DFT results

[RPBE on rescaled r2SCAN geometries] scandium trialuminide (Pm-3m, #221), He bound to the Sc vacancy (remark: not checked against measurements): log10 of the vacancy-to-host-atom ratio at which half of the helium is trapped at 100 °C = -29.7, log10 of the vacancy-to-host-atom ratio at which half of the helium is trapped at 400 °C = -16.9, log10 of the vacancy-to-host-atom ratio at which half of the helium is trapped at 800 °C = -11.0
[r2SCAN+rVV10 on rescaled r2SCAN geometries] copper dialuminide (I4/mcm, #140), He bound to the Cu vacancy (remark: not checked against measurements): log10 of the vacancy-to-host-atom ratio at which half of the helium is trapped at 100 °C = -9.4, log10 of the vacancy-to-host-atom ratio at which half of the helium is trapped at 400 °C = -5.9, log10 of the vacancy-to-host-atom ratio at which half of the helium is trapped at 800 °C = -4.2